Calculated properties

monoclinic Sb2C6AsF9 [Pm] by r²SCAN -> heat of formation -1.58 eV atom⁻¹
tetragonal SrBaBr2F2 [P4mm] by r²SCAN -> heat of formation -3.40 eV atom⁻¹
triclinic Al2Si3O8(OH)2·H2O [P1], NSP calculation by r²SCAN+D4 -> heat of formation -2.51 eV atom⁻¹
monoclinic InCs3H6 [C2/m] by r²SCAN -> heat of formation -0.19 eV atom⁻¹
monoclinic AlRbS2 [C2/c] by r²SCAN+rVV10 -> heat of formation -1.51 eV atom⁻¹
Cu2CdSe6 [P1], no spin by r²SCAN -> heat of formation -0.22 eV atom⁻¹
orthorhombic PdAgKF4 [Pmmm], NSP calculation by r²SCAN -> heat of formation -1.81 eV atom⁻¹
Sc2Zr3Sb3 [P63/mcm] by r²SCAN -> heat of formation -0.80 eV atom⁻¹
monoclinic CrFe2Na3O6 [C2/m] by r²SCAN+U -> heat of formation -1.96 eV atom⁻¹
rhombohedral Al2MgSe4 [R-3m] by r²SCAN -> heat of formation -1.14 eV atom⁻¹
LiSrCl3 [P63/m] by r²SCAN+rVV10 -> heat of formation -2.47 eV atom⁻¹
Na3SbS3 [R3m] by r²SCAN -> heat of formation -1.01 eV atom⁻¹